| crystal | symmetry | functional | calculated minimum direct band gap (G0W0+SOC) [eV] | calculated energy difference between the lowest direct and fundamental quasiparticle gaps (G₀W₀ including spin–orbit coupling) [eV] |
|---|---|---|---|---|
| MoTe6O6F30 | P-1, no. 2 | G₀W₀@r2SCAN (with r2SCAN's spin-orbit coupling added) | 5.38 | 0.00 |